Formula & Space group & System & Theory & Remark & Result \\
\hline
TlHg2AgTe4 & I-42m & - & PET-OMat-S+D3(BJ) (machine-learned potential) & - & formation energy -0.06 eV atom⁻¹ \\
HfAgPO5 & C2/c & - & evGW@r²SCAN & - & calculated band gap 5.84 eV \\
Ga2InN2As & P3m1 & (10-10) in-plane biaxial strain of +2.4% & HISS & - & mean density of states in a window of roughly ±0.2 eV centred on E_F 0.049 states/eV per atom; elastic strain energy 13.28 meV per atom; mean in-plane stress σ_∥ (positive = tensile) 5.287 GPa \\
AcCsS2 & P6_3/mmc & - & LDA & - & formation energy -2.00 eV atom⁻¹ \\
Pd3Mo & P6_3/mmc & - & HSE06 & - & cell volume per atom 14.7 A^3/atom \\
AlCd2LiS4 & I-42m & - & PET-OMat-S+D3(BJ) (machine-learned potential) & - & formation energy -1.03 eV atom⁻¹ \\
SnCuO3 & Pmma & - & r²SCAN+D3(BJ) & doubtful: a reported test of magnetic order or of stability may not show what is said of it & highest Γ-point phonon frequency of the simulation cell 646.2 cm⁻¹ \\
thortveitite-type Sc2Ge2O7 & - & - & WC & doubtful: it includes the strain energy of another functional's geometry & formation energy -2.57 eV atom⁻¹ \\
HgPb3Te4 & P4/mmm & - & vdW-DF & - & cell volume per atom 36.8 A^3/atom \\
Sn2Hf2O & P-3m1 & - & HSE06 & - & cell volume per atom 19.9 A^3/atom \\
Gd3RbTl2S6 & C2/m & - & PBEsol & - & ρ 6.164 g/cm^3; average nearest-neighbor distance 2.858 Å; length of lattice vector a 6.971 Å; lattice parameter b 12.07 Å; c 7.772 Å; cell angle beta (conventional cell) 107.4 degrees \\
Ag2ScYS4 & Cmm2 & - & HSE06 & - & cell volume per atom 20.6 A^3/atom \\
InAlTe2 & Cm & - & PBEsol & - & calculated band gap 0.00 eV \\
ZrPtS3Te & P3m1 & on the lattice of ZrHfS3Te & vdW-DF2 & - & mean density of states in a window of roughly ±0.2 eV centred on E_F 0.344 states/eV per atom \\
Zn2HgCdSe4 & P3m1 & - & PBEsol & - & cell volume per atom 25.3 A^3/atom \\
AuRb4HCl2 & P2/m & - & MACE-MPA-0 (machine-learned potential) & - & cell volume per atom 36.9 A^3/atom \\
Mg2BeSTe2 & Imm2 & - & PBEsol & doubtful & hole effective mass (harmonic mean over directions) 0.384 m_0 \\
Ca2BaBr6 & P-31m & ε_[0001] = +2.4%, uniaxial & LDA & - & cell volume per atom 34.1 A^3/atom \\
ZnBaAsH & P3m1 & - & MACE-MPA-0+D3(BJ) (machine-learned potential) & without LO-TO splitting & highest optical phonon frequency at Γ 1112 cm⁻¹ \\
In2SnAu & Pm & - & PBEsol & - & formation energy -0.10 eV atom⁻¹ \\
InBiNa2Se4 & P2/m & - & SevenNet-0 (machine-learned potential) & - & compression modulus 34 GPa \\
BiGaCdTe & R3m & - & HSE06 & doubtful: it includes the strain energy of another functional's geometry & formation energy -0.29 eV atom⁻¹ \\
PdPt5 & Cmmm & - & MACE-MPA-0 (machine-learned potential) & - & cell volume per atom 15.6 A^3/atom \\
SrRa3Se4 & Cmmm & - & PBEsol & without LO-TO splitting & highest optical phonon frequency at Γ 141 cm⁻¹ \\
LaTiAu2Zn & I-4m2 & - & HSE06 & - & mean density of states in a window of roughly ±0.2 eV centred on E_F 0.672 states/eV per atom \\
W2Ni4Al3Ge3 & I4/mmm & - & HSE06 & - & formation energy -0.13 eV atom⁻¹ \\
SnSi3 & Fmm2 & - & mBEEF & - & calculated minimum direct band gap 0.736 eV \\
NiW & Pmma & - & PBEsol & without LO-TO splitting & highest optical phonon frequency at Γ 252 cm⁻¹ \\
B2 CoGa & Pm-3m & at 3 GPa & PBEsol+DMFT & - & largest screened d-shell local moment in the paramagnetic phase 0.210 μB; largest unscreened (instantaneous) d-shell local moment 1.365 μB; quasiparticle mass renormalisation 1.480 \\
AlMo2TaB8 & P6/mmm & - & PBEsol & - & mean density of states in a window of roughly ±0.4 eV centred on E_F 0.319 states/eV per atom; shear modulus (VRH average) 158.4 GPa; E_VRH 396.4 GPa; stiffness matrix element C11 598.7 GPa; stiffness matrix element C12 98.73 GPa; stiffness matrix element C13 132.7 GPa \\
AlB2-type MgB2 & P6/mmm & - & LDA & - & mean density of states in a window of roughly ±0.2 eV centred on E_F 0.230 states/eV per atom; average Fermi velocity 8.422 10⁵ m/s \\
Ag2SrSiS4 & I222 & - & r2SCAN & - & formation energy -1.04 eV atom⁻¹ \\